DFT results

Calculations on monoclinic ordered Sr<sub>0.5</sub>Ca<sub>0.5</sub>TaNO<sub>2</sub> in No. 6 with LDA (remark: doubtful: it includes the strain energy of another functional's geometry) yield an excess enthalpy over a mechanical mixture of Pmc21 SrTaNO<sub>2</sub> and Pmc21 CaTaNO<sub>2</sub> of 8.051 meV/atom.